| crystal | symmetry | case | method | result |
|---|---|---|---|---|
| MoRhPt | I4mm | - | vdW-DF-cx | density of states within about 0.2 eV of the Fermi level 0.809 states/eV per atom; mean Fermi velocity 4.878 10⁵ m/s |
| Sn$_2$Ge$_4$SiC | Fmm2 | +1.6% uniaxial strain along [001] | HSE06 | density of states within about 0.2 eV of the Fermi level 0.009 states/eV per atom; energy relative to the unstrained cell 1.867 meV/atom; uniaxial stress, positive in tension 1.710 GPa |